Computed values

MACE-MPA-0+D3(BJ) (machine-learned potential) gives K5 Na1 O8 Sb2 (P2) (remark: doubtful: the cell and its end members may not have kept one structure) a mixing enthalpy with respect to P2/c K₃SbO₄ and P2/c Na₃SbO₄ of 14.42 meV per atom.